cubic diamond (carbon), Nb substitutional (NbC), charge 0, spin 1/2, about D2d symmetry, nucleus: C with 4 C at 1.53 to 1.55 Å, 4.39 Å from the atom with the most spin, mean of 8 alike by HSE06 => isotropic ¹³C hyperfine coupling constant 2.13 MHz, ¹³C anisotropic hyperfine parameter b (A∥ = a + 2b) 0.24 MHz, spin density integrated over the atom's Voronoi cell 0.001 electrons
4H-SiC (P63mc), Ga on Si's site next to Ga on Si's site, 4H polytype, charge -1, spin 1/2, on the hexagonal site of Si and the hexagonal site of Si, about Cs symmetry, nucleus: C with 3 Si at 1.85 to 1.87 Å and 1 Ga at 2.03 Å, 3.14 Å from the atom with the most spin, mean of 2 alike by r²SCAN on HSE06 geometries (remark: in a test radical the isotropic part was over 25% off the all-electron value) => isotropic ¹³C hyperfine coupling constant 23.5 MHz, ¹³C anisotropic hyperfine parameter b (A∥ = a + 2b) 12.3 MHz